Simulation summary

Calculations on CdInSnCl5 (C2/c) with r²SCAN+rVV10 yield an EFG tensor eigenvalue Vzz for Sn of -5.47 ×10²¹ V/m² and an asymmetry parameter η of the Sn EFG tensor of 0.33.

Calculations on intermetallic MnNi₉Sn₂ (P4/mmm) with r2SCAN meta-GGA yield a bulk elastic modulus of 183 GPa.